| crystal | case | method | remark | shortest bond length Hf-O [Å] | longest bond length Hf-O [Å] | shortest bond length Hf-F [Å] | longest bond length Hf-F [Å] | bond length Hf-O (to the adsorbate) [Å] |
|---|---|---|---|---|---|---|---|---|
| a-HfO2 with F coverage of 6.7 nm⁻² | surface Hf atom (bonded to 3 O and 3 F, and to O of the adsorbate; 2.7 Å below the adsorbate-free surface's top heavy atom) beside intact adsorbed CO2, coverage 0.84 × 10¹⁴ cm⁻² | r2SCAN+rVV10 | one small patch, and a learned potential made the glass; the surface is metastable, as it has a lower form; a bond of the surface opens | 1.94 | 2.03 | 2.19 | 2.24 | 2.37 |